We ran DFT-LDA on TiSn3S4Te4 (space group R3m, #160) and found that its formation energy is -0.45 eV/atom.
We ran rev-vdW-DF2 on a sheet of InGaSSe (space group P63mc, #186) (1L) and found that its formation energy is -0.52 eV/atom.
When nantokite (copper(I) chloride) is calculated with PET-MAD-S 1.6+D3(BJ) (machine-learned potential), the formation energy is -0.55 eV/atom. In the lab, CuCl (F-43m) shows a formation enthalpy of -134.7 kJ/mol (zincblende, 298 K).
We ran GGA-PBE on HfSi2GeO8 (space group P-1, #2) (remark: doubtful: it includes the strain energy of another functional's geometry) and found that its formation energy is -2.49 eV/atom.
When Nb2Se3 (space group P21/m) is calculated with GGA-PBE, the formation energy is -0.87 eV/atom.
We ran PET-OMat-S (machine-learned potential) on yttrium nickel borocarbide (YNi2B2C) (space group I4/mmm, #139) and found that its formation energy is -0.54 eV/atom.
We ran PET-OMat-S (machine-learned potential) on SnGe (space group Pmma, #51) and found that its formation energy is 0.06 eV/atom.
We ran r²SCAN+D3(BJ) on antimony tribromide (SbBr3) (space group C2/m, #12) (remark: doubtful: it includes the strain energy of another functional's geometry) and found that its formation energy is -0.87 eV/atom. Experimentally, SbBr3 (phase not stated) has a formation enthalpy of -251 kJ/mol (298 K).
We ran MACE-MPA-0 (machine-learned potential) on a sheet of 2H-tantalum disulfide (space group P63/mmc, #194) (1L) (remark: doubtful: it includes the strain energy of another functional's geometry) and found that its formation energy is -1.05 eV/atom.
We ran PET-OMat-S+D3(BJ) (machine-learned potential) on In3Al2P4Sb (space group Cm, #8) and found that its formation energy is -0.25 eV/atom.
We ran GGA-PBEsol on Ga4PAs3 (space group R3m, #160) (remark: doubtful: it includes the strain energy of another functional's geometry) and found that its formation energy is -0.33 eV/atom.
When Ti2SiGe3 (space group P2/c, #13) is calculated with PET-MAD-S 1.6 (machine-learned potential), the formation energy is -0.42 eV/atom.
When Zn2SSe (space group Pmc21) is calculated with PW91, the formation energy is -0.75 eV/atom.
When ZnCd3O4 (space group P-43m, #215) is calculated with r2SCAN meta-GGA (remark: doubtful: it includes the strain energy of another functional's geometry), the formation energy is -1.24 eV/atom.
We ran AM05 on titanium orthosilicate (TiSiO4) (space group P21, #4) (remark: doubtful: it includes the strain energy of another functional's geometry) and found that its formation energy is -2.90 eV/atom.
When Sn3Si (space group P3m1, #156) is calculated with GGA-PBE, the formation energy is 0.15 eV/atom.
When Ta3NbV2N6 (space group P3, #143) is calculated with DFT-LDA, the formation energy is -1.76 eV/atom.
We ran GGA-PBE on RuNiAl2 (space group P4/mmm, #123) and found that its formation energy is -0.68 eV/atom.
When Cd2Zn3S3Se2 (space group R3m, #160) is calculated with LAK (remark: doubtful: it includes the strain energy of another functional's geometry), the formation energy is -0.90 eV/atom.
We ran revPBE on In3GaTeSe3 (space group P3m1) (remark: doubtful: it includes the strain energy of another functional's geometry) and found that its formation energy is -0.43 eV/atom.
When rock-salt ZnO (space group Fm-3m) is calculated with PBE+D3 (remark: doubtful: it includes the strain energy of another functional's geometry), the formation energy is -1.33 eV/atom. In the lab, ZnO (hexagonal, P63mc) shows a formation enthalpy of -348 kJ/mol (293 K).
We ran PET-OMAD-S (machine-learned potential) on Ga3AlN4 (space group Pm) and found that its formation energy is -0.83 eV/atom.
When NiCuSi (space group F-43m) is calculated with PET-OMat-S (machine-learned potential), the formation energy is -0.09 eV/atom.
We ran SevenNet-l3i5+D3(BJ) (machine-learned potential) on a sheet of Hf3ZrN4Cl4 (space group Cm, #8) (1L) and found that its formation energy is -1.95 eV/atom.